According to rVV10, a neutral H interstitial in VS (space group P-6m2) (36-atom cell, S-rich) (remark: doubtful: it includes the strain energy of another functional's geometry) has a defect formation energy of 0.65 eV.
At the DFT-PBEsol level, neutral N on the C site (N_C) (site 3 of 3) in Nb6C5N (space group P-31m) (supercell size: 36 atoms, reference: pure elements) shows a defect formation energy of -1.76 eV.
According to DFT (r2SCAN), a neutral missing Ga atom (V_Ga) (site 5 of 5) in Ga5AlNP5 (space group Pm) (supercell size: 24 atoms, reference: pure elements) has a defect formation energy of 4.62 eV.
At the DFT-PBEsol level, a neutral missing Al atom (V_Al) in La3Ga3Al (space group P-1) (supercell size: 28 atoms, reference: pure elements) shows a defect formation energy of 1.73 eV.
At the DFT-PBEsol level, a neutral missing Zn atom (V_Zn) in Zr3Pd2Zn (space group P4mm) (supercell size: 24 atoms, reference: pure elements) shows a defect formation energy of 1.70 eV.
According to hybrid DFT (HSE06), a neutral missing Nb atom (V_Nb) in Nb2In (space group I4/mmm) (supercell of 27 atoms, under niobium-rich conditions) (remark: doubtful: it includes the strain energy of another functional's geometry) has a defect formation energy of 2.39 eV.
At the r2SCAN+D4 level, a neutral missing C atom (V_C) (site 6 of 7) in Si5C7 (space group Pm) (supercell of 24 atoms, under silicon-rich conditions) shows a defect formation energy of 2.26 eV.
According to DFT (r2SCAN), a neutral missing K atom (V_K) in KBr3 (potassium tribromide) (space group R-3m) (supercell of 32 atoms, under bromine-rich conditions) has a defect formation energy of 0.38 eV.
At the PET-OMat-S (machine-learned potential) level, a neutral Sb-on-V antisite in VPd6Sb (space group P4/mmm) (32-atom cell, from the pure elements) shows a defect formation energy of -0.36 eV.
According to AM05, a neutral Cd vacancy in Na6CdGe2 (space group C2/m) (36-atom cell, from the pure elements) (remark: doubtful: it includes the strain energy of another functional's geometry) has a defect formation energy of 0.99 eV.
According to optB88-vdW, neutral K on the Au site (K_Au) in KNa2Au3P2 (space group R-3m) (supercell size: 32 atoms, reference: pure elements) (remark: doubtful: it includes the strain energy of another functional's geometry) has a defect formation energy of 1.25 eV.
At the DFT-PBEsol level, neutral Ni on the Zr site (Ni_Zr) (site 3 of 3) in Zr5Ni2 (space group P-1) (supercell of 28 atoms, under zirconium-rich conditions) shows a defect formation energy of 0.82 eV.
According to DFT (r2SCAN), a neutral Ni self-interstitial (Ni_i) in Ni2In2Bi (space group P3m1) (supercell size: 30 atoms, reference: pure elements) has a defect formation energy of 0.84 eV.
According to BEEF-vdW, a neutral missing O atom (V_O) (next to 2 Cr) in Ba3ZrCr2O9 (space group P-3m1) (supercell size: 30 atoms, reference: pure elements) (remark: doubtful: it includes the strain energy of another functional's geometry) has a defect formation energy of 3.11 eV.
According to DFT-PBEsol, a neutral missing vanadium atom (Va_V) (site 2 of 4) in V8GaC4 (space group P-1) (supercell size: 26 atoms, reference: pure elements) has a defect formation energy of 3.82 eV.
According to DFT (r2SCAN), a neutral missing Te atom (V_Te) (site 2 of 2) in Sc2Te3 (scandium sesquitelluride) (space group C2/m) (supercell of 30 atoms, under tellurium-rich conditions) has a defect formation energy of 3.49 eV.
At the r2SCAN+D3(BJ) level, a neutral missing Pt atom (V_Pt) (site 3 of 3) in HfPt3Se5Te3 (space group P3m1) (supercell size: 36 atoms, reference: pure elements) shows a defect formation energy of 2.80 eV.
According to hybrid DFT (HSE06), neutral Ba on the Ti site (Ba_Ti) in Ba2Ti2O5 (space group P4/mmm) (supercell size: 36 atoms, reference: pure elements) (remark: doubtful: it includes the strain energy of another functional's geometry) has a defect formation energy of 2.08 eV.
According to hybrid DFT (HSE06), a neutral missing S atom (V_S) in Mn2GeS4 (space group Fd-3m) (supercell size: 28 atoms, reference: pure elements) (remark: doubtful: it includes the strain energy of another functional's geometry) has a defect formation energy of 1.28 eV.
According to r2SCAN+SOC, a neutral missing Ag atom (V_Ag) in Sc3Pt2Ag3 (space group P31m) (supercell size: 24 atoms, reference: pure elements) (remark: doubtful: it includes the strain energy of another functional's geometry) has a defect formation energy of 1.21 eV.
According to MACE-MPA-0 (machine-learned potential), neutral Nb on the vanadium site (Nb_V) in V2NbTa2C5 (space group R-3m) (supercell size: 40 atoms, reference: pure elements) has a defect formation energy of -0.38 eV.
At the DFT (r2SCAN) level, the neutral C interstitial (C_i) in Hf2RuAl3 (space group R-3m) (supercell size: 24 atoms, reference: pure elements) shows a defect formation energy of 1.25 eV.
At the DFT (LDA) level, a neutral missing Ir atom (V_Ir) (13-fold site) in TaIr3Al2 (space group P4/mmm) (supercell size: 24 atoms, reference: pure elements) (remark: doubtful: it includes the strain energy of another functional's geometry) shows a defect formation energy of 3.23 eV.
At the DFT-PBEsol level, a neutral missing Ge atom (V_Ge) in Mn4FeGe3 (space group P-31m) (supercell size: 32 atoms, reference: pure elements) shows a defect formation energy of 2.54 eV.